DFT results

Hf₃S₃TeSe₂ (P31m) was studied in optB88-vdW, where its mean electron mass equals 0.50 electron masses.

ordered InGa₀.₅Al₀.₅O₃ (R3) was studied in PBE, where its mean electron mass equals 0.22 electron masses.

SrCaPCl (P4/mmm) was studied in r2SCAN, where its mean electron mass equals 0.25 electron masses.

tetradymite-type Bi2Te2Se (R-3m) was studied in vdW-DF2, where its mean electron mass equals 0.09 electron masses.

YInGa2Al2N6 (P1) was studied in PBEsol, where its mean electron mass equals 0.23 electron masses.

Within PBE, ordered Al₀.₅Ga₀.₅Sb (Pmn2₁) is found to have a mean electron mass of 0.03 electron masses.

Within mBJ, Sr4MgZnB4O12 (C2/m) is found to have a mean electron mass of 0.54 electron masses.

HfPtS₄ (P2/m) was studied in optB88-vdW (remark: doubtful: the cell's symmetry or starting geometry may have kept it from a lower structure), where its mean electron mass equals 0.44 electron masses.

In₃Al₂GaSe₆ (Cm) was studied in LDA (remark: doubtful), where its mean electron mass equals 0.26 electron masses.

Within PBEsol, ordered Hf₀.₅Zr₀.₅O₂ (I4₁/a) (remark: doubtful) is found to have a mean electron mass of 0.81 electron masses.

LaYO₂I₂ (Imma) was studied in r²SCAN+D3(BJ) (remark: doubtful), where its mean electron mass equals 1.23 electron masses.

Within r2SCAN, Na₆S₅O (P31m) is found to have a mean electron mass of 0.38 electron masses.

Within PBE, Mg₃ZnCd₂Te₆ (P31m) is found to have a mean electron mass of 0.11 electron masses.

Ca2TiSnO6 (I4/m) was studied in PBE, where its mean electron mass equals 0.71 electron masses.

Within LDA, ordered SnSe₁.₂₅S₀.₇₅ (Cm) (remark: doubtful: the gap is so narrow that the bands may be inverted) is found to have a mean electron mass of 0.31 electron masses.

Within LDA, ordered Sn₀.₅Si₀.₅HfO₄ (P2) is found to have a mean electron mass of 1.53 electron masses.

ordered Sc₀.₈Al₀.₂N (C2/m) was studied in PBE (remark: doubtful: the gap is so narrow that the bands may be inverted), where its mean electron mass equals 0.26 electron masses.

GeBiSbTe₄ (C2/m) was studied in LDA, where its mean electron mass equals 0.10 electron masses.

A 2D sheet of 1T-SnS₂ (1L nanosheet) was studied in optB86b-vdW, where its mean electron mass equals 0.39 electron masses.

ordered Mg₀.₁₂₅Cd₀.₃₇₅Hg₀.₂₅Zn₀.₂₅Te (C2) was studied in PBEsol+D3(BJ), where its mean electron mass equals 0.07 electron masses.

Al₂GaAs₃ (Cmc2₁) was studied in PBE (remark: doubtful), where its mean electron mass equals 0.11 electron masses.

TiSn₃O₈ (P3m1) was studied in optB88-vdW, where its mean electron mass equals 0.47 electron masses.

ordered Cd₀.₂₅Zn₀.₇₅O (Amm2) was studied in RPBE+D3, where its mean electron mass equals 0.13 electron masses.

Within PBE+D3(BJ), a 2D sheet of ordered WSe₁.₅S₀.₅ (Cm) (1L nanosheet) (remark: doubtful) is found to have a mean electron mass of 0.48 electron masses.

TeSe₁₁ (C2) was studied in rVV10, where its mean electron mass equals 0.12 electron masses.

H₅As₃O₁₀ (P-1) was studied in rev-vdW-DF2, where its mean electron mass equals 0.53 electron masses.

Li₆CdBr₈ (Fm-3m) was studied in PBE+D3(BJ), where its mean electron mass equals 0.36 electron masses.

Within PBEsol, KNa5Sb2 (P3m1) is found to have a mean electron mass of 0.07 electron masses.

Within AM05+U, Sr₂MnSnO₆ (P-3m1) is found to have a mean electron mass of 1.48 electron masses.

ordered In₀.₄Al₀.₆As (Imm2) was studied in LDA, where its mean electron mass equals 0.06 electron masses.

ordered Mg₀.₇₅Zn₀.₁₂₅Cd₀.₁₂₅S (P-1) was studied in mBJ (remark: doubtful), where its mean electron mass equals 0.40 electron masses.

Sn₃S₂Se₄ (Cm) was studied in LDA, where its mean electron mass equals 0.28 electron masses.